Computed values

Task: estimate the r2SCAN meta-GGA result for SrAg3Sn [Cm, No. 8].
Answer: nearest-neighbour bond length d(Ag–Sn) 2.72 Å and nearest-neighbour bond length d(Sr–Ag) 3.39 Å

Task: estimate the r²SCAN+rVV10 result for C24H42As2Cl2Pd [P-1, No. 2].
Answer: nearest-neighbour bond length d(C–H) 1.08 Å, C–C nearest-neighbor distance 1.33 Å, nearest-neighbour bond length d(C–As) 1.97 Å and nearest-neighbour bond length d(Pd–Cl) 2.32 Å